formula	symmetry	system	theory	remark	phonon frequency at 50% cumulative lattice thermal conductivity [THz]	MFP below which phonons contribute 50% of the lattice thermal conductivity [nm]
elemental silicon (Si)	-	interstitial Al atom, defect charge +2, spin moment 1 μ_B, 1×10²⁰ defects per cm³, 300 K, BTE-RTA, phonon-electron scattering not included	PBEsol (partly with r2SCAN force constants) + T-matrix and Boltzmann transport	the same calculation in r2SCAN missed its lab check on dopants that give free carriers; leaves out scattering by the defect's spin or reorientation	1.7	1300
monoclinic hafnium(IV) oxide	-	interstitial Mg atom, defect charge +2, conc. 1E20 cm-3, temp. 300 K, relaxation-time approx., w/o free-carrier scattering	HSE06 (partly with r2SCAN force constants) + T-matrix and Boltzmann transport	the same calculation in r2SCAN missed its lab check on dopants that give free carriers; the defect's scattering is probably a little low; the host's anharmonic force constants fit less well than usual	2.1	41
monoclinic gallium sesquioxide	-	substitutional Na on the Ga site, Ga(oct) site, charge state 0, [defect] = 1 × 10²⁰ cm⁻³, 300 K, Boltzmann transport in the RTA	HSE06 (partly with r2SCAN force constants) + T-matrix and Boltzmann transport	the same calculation in r2SCAN missed its lab check; rough, as an atom is too loosely held to be harmonic	2.4	26
alpha-Al2O3	R-3c	Hf on Al's site, charge -1, no free-carrier scattering, 1e20 defects/cm³, 300 K, relaxation-time approximation	PBEsol (partly with r2SCAN force constants) + T-matrix and Boltzmann transport	the same calculation in r2SCAN missed its lab check on dopants that give free carriers; the defect's scattering is probably a little low; may not be converged in the phonon mesh	5.1	23